Formula	Case	Method	Remark	Result
the aqueous cleavage of the Si-Ge bond of Si(OH)3-GeH3 (a cluster model of SiGe) by F⁻ with NH4⁺	3 further explicit waters, etchant at 1 mol/L, its parts already together, associative path	LC-ωPBE-D3(BJ)/SMD//B3LYP-D4	this method missed its lab check	free energy of the pre-reaction complex with respect to the isolated reactants at 25 °C 18.8 kJ mol⁻¹; ΔG of TS1 for Si-F bond formation at 25 °C with respect to the separate reactants 34.6 kJ mol⁻¹; free energy of intermediate 1 (adduct) at 25 °C with respect to the separated reactants 28.5 kJ mol⁻¹; relative free energy of TS2 at 25 °C (Si-Ge cleavage, separated reactants taken as zero) 54.9 kJ mol⁻¹; ΔG(IM2) relative to isolated reactants (bond cleaved, new group on central atom, T = 25 °C) 32.0 kJ mol⁻¹; G_rel of the 3rd TS (H transfer, T = 25 °C, zero at separated reactants) 35.2 kJ mol⁻¹
breaking of the silicon-silicon bond in Si(OH)3-SiH2SiH3 (a molecular model of silicon) by the F⁻ ion in water	3 extra explicit H2O, [etchant] = 1 M, associative pathway	PBE0-D3(BJ)/SMD//B3LYP-D4	this method missed its lab check	free energy of the pre-reaction complex with respect to the isolated reactants at 25 °C 7.2 kJ mol⁻¹; ΔG of TS1 for Si-F bond formation at 25 °C with respect to the separate reactants 43.9 kJ mol⁻¹; free energy of intermediate 1 (adduct) at 25 °C with respect to the separated reactants 26.1 kJ mol⁻¹; ΔG‡ of TS2 (Si–Si scission, 25 °C) measured from the separated reactants 40.3 kJ mol⁻¹; ΔG(IM2) relative to isolated reactants (bond cleaved, new group on central atom, T = 25 °C) 12.4 kJ mol⁻¹; G_rel of the 3rd TS (H transfer, T = 25 °C, zero at separated reactants) 19.4 kJ mol⁻¹
Si–Si bond cleavage in the SiGe cluster model Si(OH)3-Si(GeH3)3 by HF2⁻ in aqueous solution	3 extra explicit H2O, [etchant] = 1 M, associative pathway	LC-ωPBE-D3(BJ)/SMD//B3LYP-D4	this method missed its lab check	free energy of the pre-reaction complex with respect to the isolated reactants at 25 °C 11.7 kJ mol⁻¹; ΔG of TS1 for Si-F bond formation at 25 °C with respect to the separate reactants 56.0 kJ mol⁻¹; free energy of intermediate 1 (adduct) at 25 °C with respect to the separated reactants 27.5 kJ mol⁻¹; ΔG(IM2) relative to isolated reactants (bond cleaved, new group on central atom, T = 25 °C) 31.2 kJ mol⁻¹; relative free energy of TS3 (2 H transfers, 25 °C, isolated reactants = 0) 49.7 kJ mol⁻¹; relative free energy of the product complex (PC) at 25 °C, with the sum of the isolated reactants set to zero -76.3 kJ mol⁻¹
aq. HO2⁻ oxidation of SiH2(GeH3)-GeH3 (Si-Ge bond, cluster model for SiGe)	multistep oxidation in 1 M etchant with 4 extra explicit solvent waters	ωB97M-V/C-PCM//B3LYP-D4	this method missed its lab check	free energy of the pre-reaction complex with respect to the isolated reactants at 25 °C 27.6 kJ mol⁻¹; ΔG of TS1 for Si-O bond formation at 25 °C with respect to the separate reactants 26.7 kJ mol⁻¹; free energy of the adduct intermediate relative to the isolated reactants at 25 °C 4.8 kJ mol⁻¹; ΔG‡ of TS2 measured from the separated reactants at 25 °C (Ge–O formation with Si–Ge and O–O scission and H transfer) 39.3 kJ mol⁻¹; relative free energy of the product complex (PC) at 25 °C, with the sum of the isolated reactants set to zero -420.5 kJ mol⁻¹
the aqueous cleavage of the Si-O bond of SiF3-OAl(OH)3⁻ (a cluster model of a silicate of Al) by acid hydrolysis with H3O⁺	3 further explicit waters, etchant at 1 mol/L, associative path	ωB97M-V/SMD//B3LYP-D4	this method missed its lab check; includes the metal's uptake of water; the metal may hold too few waters; forms with a further bridge, which can be much lower, were left out	free energy of the pre-reaction complex with respect to the isolated reactants at 25 °C -14.7 kJ mol⁻¹; ΔG at 25 °C from the separated reactants to the first transition state (Si–O bond formation with hydrogen transfer) 19.9 kJ mol⁻¹; free energy of intermediate 1 (adduct) at 25 °C with respect to the separated reactants -8.9 kJ mol⁻¹; G_rel of the 2nd TS (H transfer, 25 °C, reference: reactants at infinite separation) 17.3 kJ mol⁻¹; ΔG of the second intermediate vs. separated reactants (adduct, 25 °C) 2.4 kJ mol⁻¹; G(TS3, Si-O breaking) − ΣG(isolated reactants) at 25 °C 28.6 kJ mol⁻¹
Si-C bond scission in Si(OSiH3)2(OH)-CH3 (low-k SiCOH cluster model) by aqueous F⁻ in the presence of NH4⁺	direct mechanism with no adduct intermediate, 3 additional explicit waters, preformed etchant complex at 1 mol/L	PBE0-D3(BJ)/SMD//B3LYP-D4	this method missed its lab check	free energy of the pre-reaction complex with respect to the isolated reactants at 25 °C 14.9 kJ mol⁻¹; ΔG(TS) relative to separated reactants (Si–F formation, Si–C scission, H transfer, 25 °C) 179.7 kJ mol⁻¹; relative free energy of the product complex (PC) at 25 °C, with the sum of the isolated reactants set to zero -56.5 kJ mol⁻¹
aqueous cleavage of the Si-Si bond of SiF-Si at a corner of a ten-atom cage cut from silicon and capped with H, as on a (111) face (a cluster model of silicon) by water (helped by NH3)	3 extra explicit H2O, [etchant] = 1 M, associative pathway	ωB97M-V/SMD//B3LYP-D4	this method missed its lab check	free energy of the pre-reaction complex with respect to the isolated reactants at 25 °C 30.6 kJ mol⁻¹; ΔG at 25 °C from the separated reactants to the first transition state (Si–O bond formation with hydrogen transfer) 49.5 kJ mol⁻¹; free energy of intermediate 1 (adduct) at 25 °C with respect to the separated reactants 18.4 kJ mol⁻¹; ΔG(IM2) relative to isolated reactants (bond cleaved, new group on central atom, T = 25 °C) 29.2 kJ mol⁻¹; G_rel of the 3rd TS (H transfer, T = 25 °C, zero at separated reactants) 49.8 kJ mol⁻¹; relative free energy of the product complex (PC) at 25 °C, with the sum of the isolated reactants set to zero -62.6 kJ mol⁻¹
cleavage of the In–O bond by HCl in water for the InCl2(H2O)-OIn(OH)2(H2O) cluster model of In2O3	with 3 extra waters treated explicitly, 1 mol L⁻¹ preassembled etchant, metal first coordinates the incoming group	LC-ωPBE-D3(BJ)/SMD//B3LYP-D4	this method missed its lab check; includes the metal's uptake of water; the metal may hold too few waters; forms with a further bridge, which can be much lower, were left out	free energy of the pre-reaction complex with respect to the isolated reactants at 25 °C -69.0 kJ mol⁻¹; ΔG of TS1 for In-Cl bond formation at 25 °C with respect to the separate reactants -58.9 kJ mol⁻¹; ΔG(separated reactants → intermediate) at 25 °C, with the bond still intact and a new ligand other than water on the metal -93.2 kJ mol⁻¹; relative free energy of TS2 at 25 °C (In-O cleavage, separated reactants taken as zero) -54.2 kJ mol⁻¹; relative free energy of the product complex (PC) at 25 °C, with the sum of the isolated reactants set to zero -62.6 kJ mol⁻¹